- InGaSSe (space group Pmn2_1): DFT (PBEsol) hole effective mass (harmonic mean over directions) 0.433 m₀, shear modulus (VRH average) 23.18 GPa, Young's modulus (Voigt–Reuss–Hill average) 56.13 GPa, ν_VRH 0.211, polycrystalline longitudinal sound velocity 3.422 km/s